Computed values

gaseous TaS2⁻, singlet, anion of: tantalum disulfide by B2GP-PLYP-D3(BJ)//ωB97X-D3(BJ) -> ΔE_elec(triplet − singlet) 0.21 eV
gaseous Ir(NH2)2⁻, singlet, anion of: diamidoiridium by r2SCAN-D4//ωB97X-D3(BJ) -> ΔE_elec(triplet − singlet) 0.40 eV
gaseous TaCl3(NH2)⁻, singlet, anion of: amidotrichlorotantalum by r2SCAN-D4//ωB97X-D3(BJ) -> ΔE_elec(triplet − singlet) 0.15 eV
gaseous Ir(PMe3)⁻, singlet, anion of: (trimethylphosphine)iridium by PBE0-D3(BJ)//ωB97X-D3(BJ) (remark: a ground state's spin is unsure; more diffuse functions might bind the anion more; the ion is at best metastable) -> ΔE_elec(triplet − singlet) 0.14 eV
gaseous IrMeF⁻, singlet, rearranged, anion of: fluoro(methyl)iridium by PBE0-D3(BJ)//ωB97X-D3(BJ) (remark: a ground state's spin is unsure) -> ΔE_elec(triplet − singlet) 0.07 eV
gaseous ZrCpMe2⁻, singlet, anion of: (cyclopentadienyl)dimethylzirconium by ωB97M-V//ωB97X-D3(BJ) (remark: a ground state's spin is unsure) -> ΔE_elec(triplet − singlet) 0.00 eV
gaseous RuOI⁺, singlet, cation of: iodooxoruthenium by r2SCAN-D4//ωB97X-D3(BJ) (remark: the triplet is spin-contaminated, so the true gap may differ much; a ground state's spin is unsure) -> ΔE_elec(triplet − singlet) 0.01 eV
gaseous Rh(NH2)(OAc)2, name: bis(acetato)(amido)rhodium by ωB97M-V//ωB97X-D3(BJ) -> ΔE_elec(triplet − singlet) 0.33 eV